formula & symmetry & theory & result \\
\hline
SrCa3Zn2W2O12 & P1 & PET-OMAD-S (machine-learned potential) & shear modulus (Hill average) 59.47 GPa; Young's modulus (Hill average) 157.2 GPa; highest zone-centre vibration of the computed cell 807.0 cm⁻¹; energy of mixing from Sr2ZnWO6 and Ca2ZnWO6 in the P21/c structure 7.388 meV/atom \\
In2AlGaO6 & Cm & MACE-MPA-0+D3(BJ) (machine-learned potential) & shear modulus (Hill average) 59.43 GPa; Young's modulus (Hill average) 155.9 GPa; highest zone-centre vibration of the computed cell 739.1 cm⁻¹; energy of mixing from InGaO3 and InAlO3 in the C2/m structure 6.554 meV/atom; Poisson's ratio (Hill average) 0.312; longitudinal speed of sound in a polycrystal 6.168 km/s \\
Ga₆N₅P & P3m1 & PET-OMat-S (machine-learned potential) & shear modulus (Hill average) 81.93 GPa; Young's modulus (Hill average) 204.4 GPa; elastic constant C11 240.9 GPa; elastic constant C12 81.37 GPa; elastic constant C13 69.18 GPa; elastic constant C33 297.2 GPa \\
rock-salt CdO & - & optB88-vdW & shear modulus (Hill average) 58.87 GPa; Young's modulus (Hill average) 156.1 GPa; elastic constant C11 242.3 GPa; elastic constant C12 103.2 GPa; elastic constant C44 52.67 GPa; Poisson's ratio (Hill average) 0.326 \\
Y₃LuO₆ & Cm & MACE-MPA-0 (machine-learned potential) & shear modulus (Hill average) 42.47 GPa; Young's modulus (Hill average) 116.3 GPa; highest zone-centre vibration of the computed cell 575.9 cm⁻¹; Poisson's ratio (Hill average) 0.369; longitudinal speed of sound in a polycrystal 5.581 km/s; transverse speed of sound in a polycrystal 2.541 km/s \\
In₂PSb & R3m & PET-OMAD-S (machine-learned potential) & shear modulus (Hill average) 21.45 GPa; Young's modulus (Hill average) 56.28 GPa; elastic constant C11 81.71 GPa; elastic constant C12 32.84 GPa; elastic constant C13 31.85 GPa; elastic constant C33 93.13 GPa \\
Cd₂Zn₂Te₃Se & R3m & DFT-LDA & shear modulus (Hill average) 19.01 GPa; Young's modulus (Hill average) 50.71 GPa; elastic constant C11 78.10 GPa; elastic constant C12 36.59 GPa; elastic constant C13 34.66 GPa; elastic constant C33 90.28 GPa \\
Ag₂TaNbO₆ & C2 & SevenNet-0 (machine-learned potential) & shear modulus (Hill average) 15.71 GPa; Young's modulus (Hill average) 43.15 GPa; highest zone-centre vibration of the computed cell 739.8 cm⁻¹; Poisson's ratio (Hill average) 0.374; longitudinal speed of sound in a polycrystal 3.664 km/s; transverse speed of sound in a polycrystal 1.646 km/s \\